ordered Cs0.25K0.75F in Pm-3m by WC (remark: doubtful: it includes the strain energy of another functional's geometry) => energy of mixing from CsF and KF in the Fm-3m structure 44.13 meV/atom